Computed values

* cubic Mg<sub>7</sub>Zn (#225): LDA lowest optical phonon frequency at Γ (imaginary shown as negative) 70.91 cm-1